Relaxed structures from a DFT study of an ordered monolayer of the amine C12H27N (R-NH2 → RNH2*, R = dodecyl) on bare Ni(111)

They can include metastable forms, forms that only their symmetry keeps from distorting, and reference structures, such as a clean host or a free molecule. Many lattices were held, and may come from another functional. Learned potentials proposed many of the starting structures, and made any amorphous part.

A slab (24 C, 54 H, 2 N and 28 Ni atoms, net moment 17.5 μB), relaxed in rev-vdW-DF2 with the first 14 atoms held:
108
Lattice="-8.576 -2.122 0 0 -4.244 0 0 0 42" pbc="T T F"
Ni -6.126 -4.951 1
Ni -3.675 -4.951 1
Ni -7.351 -2.829 1
Ni -4.901 -2.829 1
Ni -2.45 -2.829 1
Ni 0 -2.829 1
Ni -1.225 -0.707 1
Ni -7.351 -5.659 3.001
Ni -6.126 -3.537 3.001
Ni -3.675 -3.537 3.001
Ni -1.225 -3.537 3.001
Ni -4.901 -1.415 3.001
Ni -2.45 -1.415 3.001
Ni 0 -1.415 3.001
Ni -7.355 -4.251 4.992
Ni -2.444 -4.257 5.025
Ni -4.902 -4.229 5.034
Ni -0.02 -4.248 5.032
Ni -6.118 -2.128 5.025
Ni -3.695 -2.135 5.042
Ni -1.229 -2.115 5.035
Ni -8.549 -4.953 7.004
Ni -6.14 -4.946 6.979
Ni -3.68 -4.947 6.983
Ni -7.355 -2.841 6.971
Ni -2.453 -2.838 6.983
Ni -4.891 -2.825 7.221
Ni -1.201 -0.71 7.171
H -6.255 -2.231 9.096
H -2.289 -4.496 9.248
N -5.366 -2.743 9.246
N -1.426 -0.813 9.188
H -1.702 -1.795 9.321
H -5.627 -3.701 9.511
H -4.185 -1.137 9.84
H -0.047 -3.652 9.904
H -8.191 -3.224 10.199
C -0.458 -0.388 10.216
C -4.565 -2.076 10.286
H -3.679 -2.704 10.497
H -6.224 -5.394 11.293
H -2.009 -3.893 11.495
C -5.359 -1.791 11.561
C -1.123 -0.31 11.587
H -5.792 -2.738 11.938
H -1.522 -1.308 11.856
H -4.095 -4.433 12.293
H -8.368 -5.19 12.433
C -4.557 -5.363 12.677
C -0.255 -4.03 12.728
H -7.994 -2.605 12.924
H -3.714 -1.774 12.972
H -6.24 -4.368 13.6
H -1.935 -3.162 13.759
C -5.41 -5.038 13.904
C -1.082 -3.83 13.997
H -5.896 -1.722 14.264
H -1.535 -0.552 14.294
H -4.155 -3.463 14.705
H -8.404 -4.42 14.869
C -4.644 -4.392 15.059
C -0.318 -3.242 15.179
H -3.822 -5.063 15.377
H -8.074 -6.049 15.473
H -6.356 -3.401 15.935
H -2.048 -2.305 16.066
C -5.536 -4.073 16.26
C -1.221 -2.974 16.38
H -6.033 -5.002 16.601
H -1.704 -3.92 16.694
H -4.304 -2.502 17.101
H -8.574 -3.54 17.252
C -4.804 -3.431 17.438
C -0.5 -2.352 17.572
H -3.992 -4.104 17.778
H -8.267 -5.152 17.907
H -6.534 -2.437 18.275
H -2.241 -1.378 18.403
C -5.726 -3.114 18.617
C -1.43 -2.051 18.746
H -6.232 -4.043 18.944
H -1.931 -2.985 19.064
H -4.507 -1.55 19.487
H -0.216 -0.488 19.622
C -5.01 -2.482 19.81
C -0.721 -1.421 19.942
H -4.2 -3.158 20.148
H -8.489 -4.22 20.284
H -6.738 -5.734 20.654
H -2.458 -4.677 20.77
C -5.936 -2.177 20.988
C -1.656 -1.118 21.111
H -6.448 -3.106 21.303
H -2.169 -2.048 21.42
H -4.7 -4.881 21.862
H -0.441 -3.815 22.004
C -5.211 -1.563 22.185
C -0.946 -0.504 22.317
H -4.408 -2.251 22.511
H -0.14 -1.186 22.647
H -6.934 -4.806 23.077
H -2.689 -3.77 23.196
C -6.129 -5.502 23.368
C -1.88 -4.46 23.491
H -6.607 -2.175 23.749
H -2.354 -1.141 23.859
H -5.573 -5.042 24.2
H -1.34 -4.001 24.334

A slab (24 C, 54 H, 2 N and 28 Ni atoms, net moment 17.5 μB), relaxed in rev-vdW-DF2 with the first 14 atoms held:
108
Lattice="-8.576 -2.122 0 0 -4.244 0 0 0 42" pbc="T T F"
Ni -6.126 -4.951 1
Ni -3.675 -4.951 1
Ni -7.351 -2.829 1
Ni -4.901 -2.829 1
Ni -2.45 -2.829 1
Ni 0 -2.829 1
Ni -1.225 -0.707 1
Ni -7.351 -5.659 3.001
Ni -6.126 -3.537 3.001
Ni -3.675 -3.537 3.001
Ni -1.225 -3.537 3.001
Ni -4.901 -1.415 3.001
Ni -2.45 -1.415 3.001
Ni 0 -1.415 3.001
Ni -4.882 -4.257 5.044
Ni -2.46 -4.25 5.028
Ni -7.348 -4.231 5.043
Ni -8.558 -2.124 5.028
Ni -6.132 -2.131 5.03
Ni -3.675 -2.109 5.037
Ni -1.221 -2.129 4.995
Ni -6.118 -4.949 6.99
Ni -4.893 -2.834 6.988
Ni -2.433 -2.831 6.984
Ni -0.02 -2.829 7.008
Ni -1.214 -0.715 6.971
Ni -3.68 -4.953 7.233
Ni -7.368 -2.825 7.183
H -2.302 -1.273 9.101
H -6.276 -3.313 9.24
N -7.137 -2.744 9.208
N -3.198 -5.02 9.254
H -6.849 -1.768 9.36
H -2.952 -4.054 9.508
H -8.521 -4.152 9.91
H -4.362 -2.388 9.876
C -8.091 -3.187 10.243
C -3.977 -1.446 10.31
H -0.349 -0.341 10.266
H -4.862 -5.066 10.534
H -2.307 -2.374 11.301
H -6.538 -3.997 11.478
C -7.402 -3.313 11.6
C -3.164 -1.725 11.576
H -6.969 -2.332 11.881
H -2.72 -0.778 11.941
H -4.428 -3.316 12.336
H -0.168 -2.661 12.462
C -3.957 -2.385 12.707
C -8.259 -3.83 12.753
H -4.793 -1.722 13.005
H -0.505 -0.999 12.967
H -2.272 -3.376 13.631
H -6.582 -4.734 13.76
C -3.097 -2.7 13.933
C -7.416 -4.047 14.01
H -6.938 -3.09 14.298
H -2.607 -1.771 14.283
H -4.359 -4.261 14.755
H -0.102 -3.433 14.913
C -3.859 -3.336 15.099
C -8.174 -4.613 15.207
H -4.672 -2.655 15.421
H -0.406 -1.793 15.501
H -2.151 -4.337 15.969
H -6.452 -5.566 16.096
C -2.961 -3.656 16.296
C -7.265 -4.878 16.405
H -2.454 -2.73 16.631
H -6.763 -3.935 16.701
H -4.2 -5.213 17.156
H -8.503 -2.158 17.31
C -3.693 -4.285 17.483
C -7.988 -5.47 17.612
H -4.5 -3.603 17.819
H -0.211 -2.654 17.939
H -1.967 -1.036 18.329
H -6.26 -2.212 18.458
C -2.772 -4.596 18.664
C -7.06 -5.764 18.79
H -2.261 -3.668 18.984
H -6.544 -4.832 19.092
H -4.01 -1.896 19.542
H -8.303 -3.045 19.691
C -3.493 -0.971 19.862
C -7.776 -2.121 19.998
H -4.292 -4.526 20.199
H -8.567 -5.666 20.337
H -1.779 -1.986 20.71
H -6.063 -3.143 20.829
C -2.572 -1.287 21.041
C -6.844 -2.433 21.167
H -2.047 -4.61 21.357
H -6.304 -5.756 21.461
H -3.844 -2.8 21.91
H -8.112 -3.923 22.082
C -3.31 -1.889 22.237
C -7.561 -3.014 22.385
H -4.095 -1.182 22.566
H -8.329 -2.295 22.727
H -1.618 -2.942 23.129
H -5.859 -4.08 23.24
C -2.403 -2.224 23.42
C -6.622 -3.344 23.545
H -1.898 -1.323 23.806
H -6.09 -2.445 23.896
H -2.973 -2.67 24.25
H -7.169 -3.766 24.402

A slab (24 C, 54 H, 2 N and 28 Ni atoms, net moment 17.5 μB), relaxed in rev-vdW-DF2 with the first 14 atoms held:
108
Lattice="-8.576 -2.122 0 0 -4.244 0 0 0 42" pbc="T T F"
Ni -6.126 -4.951 1
Ni -3.675 -4.951 1
Ni -7.351 -2.829 1
Ni -4.901 -2.829 1
Ni -2.45 -2.829 1
Ni 0 -2.829 1
Ni -1.225 -0.707 1
Ni -7.351 -5.659 3.001
Ni -6.126 -3.537 3.001
Ni -3.675 -3.537 3.001
Ni -1.225 -3.537 3.001
Ni -4.901 -1.415 3.001
Ni -2.45 -1.415 3.001
Ni 0 -1.415 3.001
Ni -7.365 -4.25 5.022
Ni -2.466 -4.253 5.036
Ni -4.89 -4.249 5.026
Ni -0.004 -4.229 5.04
Ni -6.124 -2.129 4.988
Ni -3.673 -2.108 5.041
Ni -1.216 -2.132 5.034
Ni -6.132 -4.968 6.972
Ni -7.33 -2.833 6.98
Ni -4.921 -2.83 6.992
Ni -2.452 -2.828 6.997
Ni -1.233 -0.711 6.986
Ni -8.572 -4.978 7.203
Ni -3.675 -4.945 7.208
N -8.494 -4.643 9.237
H -8.001 -3.74 9.152
N -4.019 -4.932 9.251
H -4.887 -4.373 9.277
H -4.287 -1.667 9.426
H -0.895 -2.308 9.473
H -6.939 -5.907 9.841
H -2.811 -3.393 9.962
H -2.088 -0.752 10.046
C -3.03 -4.445 10.225
C -7.862 -5.479 10.277
H -8.54 -6.321 10.489
H -6.839 -3.889 11.304
C -7.559 -4.694 11.553
C -3.456 -4.576 11.687
H -8.485 -4.185 11.887
H -4.371 -3.976 11.866
H -3.736 -1.387 11.889
H -6.087 -1.801 12.393
H -2.083 -3.095 12.481
H -1.443 -0.498 12.453
C -7.014 -5.53 12.711
C -2.357 -4.153 12.664
H -7.736 -2.085 12.958
H -6 -3.906 13.719
C -6.735 -4.696 13.962
C -2.742 -4.336 14.132
H -7.663 -4.163 14.251
H -3.067 -1.14 14.294
H -3.623 -3.707 14.366
H -1.273 -2.964 14.944
H -5.3 -1.788 14.876
H -0.734 -0.403 14.874
C -1.61 -4.008 15.105
C -6.234 -5.506 15.157
H -6.967 -2.054 15.394
H -5.244 -3.872 16.175
C -5.982 -4.662 16.407
C -2 -4.195 16.571
H -6.916 -4.13 16.678
H -2.354 -0.99 16.727
H -2.864 -3.543 16.805
H -4.571 -1.764 17.34
H -0.008 -0.322 17.336
H -0.491 -2.865 17.368
C -0.864 -3.894 17.547
C -5.501 -5.469 17.612
H -6.244 -2.009 17.848
H -4.496 -3.845 18.631
C -5.244 -4.625 18.861
C -1.27 -4.029 19.015
H -6.173 -4.084 19.13
H -2.138 -3.368 19.211
H -1.625 -0.816 19.211
H -8.33 -4.793 19.738
H -7.875 -2.255 19.85
H -3.85 -1.746 19.793
C -0.147 -3.677 19.99
C -4.776 -1.2 20.064
H -5.529 -1.977 20.288
H -3.739 -3.86 21.114
C -4.521 -4.613 21.321
C -0.584 -3.685 21.454
H -5.435 -4.04 21.569
H -1.46 -3.015 21.569
H -0.938 -0.453 21.735
H -7.691 -4.366 22.096
H -7.198 -1.801 22.334
H -3.184 -1.76 22.287
C -8.061 -5.358 22.417
C -4.112 -1.208 22.53
H -4.879 -1.981 22.71
H -3.108 -3.89 23.682
C -3.901 -4.644 23.809
C -8.526 -5.285 23.871
H -0.794 -2.462 23.981
H -4.823 -4.112 24.1
H -0.288 -4.148 24.232
H -7.718 -4.944 24.537
H -3.613 -1.05 24.651

A slab (12 C, 27 H, 1 N and 16 Ni atoms, net moment 10.2 μB), relaxed in rev-vdW-DF2 with the first 8 atoms held:
56
Lattice="-2.4503 4.244 0 -4.9006 0 0 0 0 42" pbc="T T F"
Ni -4.901 1.415 1
Ni -2.45 1.415 1
Ni -6.126 3.537 1
Ni -3.675 3.537 1
Ni -3.675 0.707 3.001
Ni -1.225 0.707 3.001
Ni -4.901 2.829 3.001
Ni -2.45 2.829 3.001
Ni -2.462 0 5.036
Ni -6.13 2.138 5.028
Ni -3.678 2.129 4.998
Ni -7.341 4.242 5.034
Ni -4.907 1.427 6.979
Ni -2.461 1.427 6.992
Ni -3.681 3.544 6.997
Ni -6.142 3.55 7.207
H -4.981 3.331 9.343
N -6 3.455 9.253
H -1.543 2.566 9.515
H -3.677 1.26 9.594
H -0.224 0.346 10.032
C -4.02 0.331 10.092
H -2.427 0.226 11.543
C -3.534 0.291 11.54
H -3.644 2.434 11.779
H -6.346 3.618 12.045
C -3.965 1.527 12.33
H -5.071 1.575 12.368
H -2.298 1.52 13.709
C -3.404 1.583 13.751
H -3.495 3.735 13.923
H -3.734 0.691 14.319
C -3.804 2.847 14.51
H -4.909 2.901 14.577
H -2.101 2.881 15.845
C -3.206 2.938 15.914
H -0.845 0.849 16.065
H -3.515 2.054 16.506
H -2.251 0.02 16.741
C -3.597 4.21 16.663
H -4.33 0.011 17.979
C -0.533 0.065 18.06
H -5.517 2.221 18.215
H -3.283 3.426 18.656
C -0.92 1.337 18.811
H -2.023 1.393 18.891
H -4.103 1.371 20.132
C -5.207 1.431 20.209
H -5.283 3.585 20.357
H -0.615 0.553 20.807
C -5.588 2.707 20.957
H -1.789 2.765 21.035
H -3.868 2.746 22.302
C -4.97 2.792 22.351
H -5.242 3.73 22.862
H -5.305 1.955 22.986

A slab (12 C, 27 H, 1 N and 16 Ni atoms, net moment 9.9 μB), relaxed in rev-vdW-DF2 with the first 8 atoms held:
56
Lattice="-4.9006 0 0 0 -4.244 0 0 0 42" pbc="T T F"
Ni -2.45 -2.829 1
Ni 0 -2.829 1
Ni -3.675 -0.707 1
Ni -1.225 -0.707 1
Ni -3.675 -3.537 3.001
Ni -1.225 -3.537 3.001
Ni -2.45 -1.415 3.001
Ni 0 -1.415 3.001
Ni -3.669 -2.132 4.999
Ni -1.216 -2.113 5.043
Ni -2.433 -0.01 5.028
Ni -0.008 -0.012 5.039
Ni -4.867 -2.842 7.001
Ni -2.447 -2.842 6.996
Ni -3.657 -0.723 6.988
Ni -1.2 -0.716 7.21
H -2.104 -1.497 9.345
N -1.367 -0.782 9.251
H -1.79 -4.125 9.512
H -4.589 -1.966 9.622
H -4.399 -0.251 10.015
C -0.199 -1.103 10.096
H -1.27 -2.243 11.588
C -0.54 -1.409 11.554
H -3.668 -2.606 11.857
H -1.047 -0.538 12.016
C -4.205 -1.783 12.373
H -3.502 -0.927 12.387
H -0.308 -3.071 13.794
C -4.509 -2.213 13.808
H -2.707 -3.383 14.035
H -0.139 -1.396 14.335
C -3.251 -2.592 14.59
H -2.568 -1.721 14.621
H -4.196 -3.949 15.99
C -3.515 -3.077 16.016
H -1.691 -4.224 16.169
H -4.05 -2.291 16.583
C -2.233 -3.456 16.756
H -1.561 -2.576 16.794
H -3.131 -0.615 18.14
C -2.461 -3.979 18.174
H -0.625 -0.869 18.28
H -2.996 -3.213 18.768
H -0.499 -3.47 18.919
C -1.163 -0.111 18.885
H -2.025 -1.534 20.272
C -1.362 -0.648 20.301
H -4.423 -1.775 20.377
H -1.893 -4.136 20.911
C -0.051 -1.021 20.991
H -4.291 -0.135 21.017
H -0.895 -2.448 22.411
C -0.247 -1.555 22.409
H -4.189 -1.837 22.873
H -0.723 -0.799 23.055

A slab (12 C, 27 H, 1 N and 16 Ni atoms, net moment 10.2 μB), relaxed in rev-vdW-DF2 with the first 8 atoms held:
56
Lattice="-2.4503 4.244 0 -4.9006 0 0 0 0 42" pbc="T T F"
Ni -4.901 1.415 1
Ni -2.45 1.415 1
Ni -6.126 3.537 1
Ni -3.675 3.537 1
Ni -3.675 0.707 3.001
Ni -1.225 0.707 3.001
Ni -4.901 2.829 3.001
Ni -2.45 2.829 3.001
Ni -6.126 2.134 5.029
Ni -3.678 2.12 4.995
Ni -7.341 4.238 5.031
Ni -4.908 4.238 5.025
Ni -4.901 1.411 6.99
Ni -2.456 1.412 6.976
Ni -3.676 3.528 6.987
Ni -6.134 3.524 7.19
N -5.998 3.659 9.225
H -4.974 3.687 9.339
H -3.905 0.361 9.411
H -1.406 1.661 9.726
H -2.798 2.721 9.994
C -1.701 2.652 10.121
C -6.194 2.797 11.587
H -3.853 0.718 11.68
H -5.089 2.729 11.656
H -1.685 1.929 12.153
H -2.864 4.136 12.244
C -6.657 4.088 12.261
H -5.046 4.149 13.699
C -6.152 4.213 13.7
H -3.804 2.127 13.801
H -6.499 3.342 14.29
H -5.229 1.309 14.45
C -4.123 1.255 14.405
H -2.444 1.325 15.765
C -3.549 1.382 15.816
H -3.65 3.54 15.911
H -3.865 0.511 16.423
C -3.953 2.67 16.527
H -5.057 2.721 16.594
C -3.354 2.808 17.926
H -2.25 2.755 17.859
H -1.001 0.722 18.008
H -3.658 1.942 18.544
C -3.756 4.102 18.63
H -4.86 4.153 18.693
C -0.715 0.011 20.032
H -6.961 4.201 19.977
H -5.706 2.168 20.088
C -1.123 1.314 20.716
H -3.478 3.4 20.661
H -2.226 1.367 20.761
H -4.343 1.433 22.105
C -5.446 1.463 22.122
H -5.748 2.415 22.586
H -0.887 0.646 22.779

A slab (12 C, 27 H, 1 N and 20 Ni atoms, net moment 12.6 μB), relaxed in rev-vdW-DF2 with the first 10 atoms held:
60
Lattice="-6.1257 2.122 0 0 -4.244 0 0 0 42" pbc="T T F"
Ni -2.45 -2.829 1
Ni 0 -2.829 1
Ni -3.675 -0.707 1
Ni -1.225 -0.707 1
Ni -4.901 1.415 1
Ni -1.225 -3.537 3.001
Ni -4.901 -1.415 3.001
Ni -2.45 -1.415 3.001
Ni 0 -1.415 3.001
Ni -3.675 0.707 3.001
Ni -3.665 -2.128 5.036
Ni -1.243 -2.132 5.046
Ni -4.905 -0.001 5.002
Ni -2.452 0.012 5.04
Ni -0.003 -0.001 5.002
Ni -6.109 -0.711 7.012
Ni -3.693 -0.707 6.989
Ni -1.212 -0.704 6.995
Ni -4.92 1.409 7.002
Ni -2.445 -2.82 7.206
N -2.669 -2.947 9.238
H -3.6 0.853 9.241
H -1.265 -0.258 9.397
H -2.795 -2.002 9.62
H -0.084 -2.337 9.802
C -1.706 0.516 10.056
C -0.6 -2.861 10.633
H -5.178 -2.234 10.737
H -2.237 0.007 10.885
H -1.044 -2.086 11.287
C -5.724 -1.569 11.434
H -4.207 -0.033 11.554
H -0.139 -0.117 12.131
C -4.735 -0.726 12.235
H -3.15 -2.198 12.318
H -5.295 -0.078 12.937
C -3.722 -1.559 13.019
H -2.202 -0.027 13.194
H -4.264 -2.26 13.683
H -1.191 -2.224 13.938
C -2.749 -0.727 13.853
C -1.747 -1.571 14.639
H -3.319 -0.089 14.555
H -0.207 -0.059 14.773
H -2.293 -2.256 15.315
C -0.754 -0.741 15.452
H -5.314 -0.105 15.535
H -1.309 -0.087 16.15
C -5.879 0.536 16.238
H -4.358 -2.178 16.414
H -0.3 -2.281 16.901
H -3.346 -0.137 17.116
C -4.898 1.36 17.073
H -5.464 -2.257 17.788
C -3.888 0.504 17.836
H -2.314 -2.234 18.018
H -4.431 -0.189 18.503
C -2.88 -2.934 18.655
H -2.153 0.65 19.157
H -3.382 -2.338 19.435

A slab (12 C, 27 H, 1 N and 20 Ni atoms, net moment 12.6 μB), relaxed in rev-vdW-DF2 with the first 10 atoms held:
60
Lattice="-6.1257 2.122 0 0 -4.244 0 0 0 42" pbc="T T F"
Ni -2.45 -2.829 1
Ni 0 -2.829 1
Ni -3.675 -0.707 1
Ni -1.225 -0.707 1
Ni -4.901 1.415 1
Ni -1.225 -3.537 3.001
Ni -4.901 -1.415 3.001
Ni -2.45 -1.415 3.001
Ni 0 -1.415 3.001
Ni -3.675 0.707 3.001
Ni -3.676 -2.11 5.039
Ni -1.23 -2.121 5.003
Ni -4.889 -0.009 5.033
Ni -0.006 -0.003 5.001
Ni -2.469 -0.007 5.055
Ni -2.434 -2.824 7.005
Ni -0.017 -2.835 6.992
Ni -1.207 -0.711 7.02
Ni -4.912 1.412 6.98
Ni -3.659 -0.697 7.219
N -3.987 -0.892 9.233
H -4.029 -1.918 9.316
H -4.966 -0.568 9.267
H -1.186 -0.345 9.62
H -3.247 0.785 10.246
H -1.714 -1.87 10.337
C -3.223 -0.312 10.357
C -1.776 -0.771 10.458
H -5.232 -2.392 11.298
H -3.74 -0.547 11.309
C -1.206 -0.358 11.817
H -1.306 -3.506 11.942
H -5.77 0.275 11.89
C -5.88 1.365 12.052
H -1.827 -0.801 12.62
H -3.282 -2.423 13.029
C -5.402 1.724 13.46
H -5.527 -1.431 13.623
H -3.833 0.242 13.594
C -3.958 1.33 13.757
H -6.068 1.239 14.201
H -1.395 -2.454 14.784
C -3.521 -2.566 15.179
H -1.949 0.196 15.301
H -3.649 -1.48 15.351
C -2.08 -2.965 15.49
H -4.2 1.181 15.9
H -5.66 -0.396 16.57
C -1.665 -2.648 16.927
H -0.088 -4.125 17.047
H -1.799 -1.565 17.118
C -0.229 -3.046 17.255
H -2.353 -3.16 17.626
H -3.815 -0.498 18.343
C -5.961 -0.629 18.703
H -4.357 -2.099 18.883
H -6.114 0.446 18.908
C -4.517 -1.016 19.017
H -0.523 -3.289 19.383
H -4.24 -0.761 20.052

A slab (12 C, 27 H, 1 N and 20 Ni atoms, net moment 12.6 μB), relaxed in rev-vdW-DF2 with the first 10 atoms held:
60
Lattice="-6.1257 2.122 0 0 -4.244 0 0 0 42" pbc="T T F"
Ni -2.45 -2.829 1
Ni 0 -2.829 1
Ni -3.675 -0.707 1
Ni -1.225 -0.707 1
Ni -4.901 1.415 1
Ni -1.225 -3.537 3.001
Ni -4.901 -1.415 3.001
Ni -2.45 -1.415 3.001
Ni 0 -1.415 3.001
Ni -3.675 0.707 3.001
Ni -3.691 -2.126 5.038
Ni -1.23 -2.12 5
Ni -4.903 0.018 5.041
Ni -2.449 0 5
Ni -6.114 2.116 5.042
Ni -2.437 -2.84 7.003
Ni -0.021 -2.827 6.985
Ni -3.663 -0.7 6.982
Ni -1.245 -0.717 7.015
Ni -4.912 1.396 7.213
N -4.765 -2.483 9.219
H -3.795 -2.131 9.227
H -5.377 -1.661 9.304
H -0.66 -2.307 9.707
H -4.341 -0.025 10.232
C -4.989 0.859 10.368
C -0.322 -1.661 10.544
H -0.955 -0.754 10.469
H -4.653 1.363 11.294
H -2.312 0.773 11.449
C -0.535 -2.325 11.904
H -6.011 -1.098 11.992
H -2.632 -1.838 12.055
C -1.978 -2.723 12.193
H -0.192 -1.634 12.699
H -3.921 -0.235 13.246
C -2.16 -3.272 13.609
H -1.487 0.103 13.754
H -4.27 1.419 13.768
C -3.592 0.56 13.943
H -1.824 -2.509 14.337
H -5.508 -1.16 15.044
C -3.763 0.076 15.382
H -5.879 0.504 15.511
H -3.079 -0.777 15.568
C -5.193 -0.341 15.72
H -3.442 0.876 16.077
H -0.969 0.072 16.865
C -5.366 -0.783 17.172
H -1.363 -2.502 17.293
H -4.673 -1.621 17.385
C -0.665 -3.333 17.52
H -5.058 0.041 17.843
H -2.565 -0.791 18.687
C -0.831 -3.746 18.983
H -0.122 -0.321 19.209
H -2.972 0.875 19.154
C -2.253 0.055 19.321
H -0.537 -2.903 19.635
H -2.344 -0.26 20.372
